DFT results

Q: What does GGA-PBEsol give for Co3RuSi8 (space group No. 221) (remark: doubtful: the cell and its end members may not have kept one structure)?
A: The energy of mixing from CoSi2 and RuSi2 in the Fm-3m structure is 9.645 meV/atom.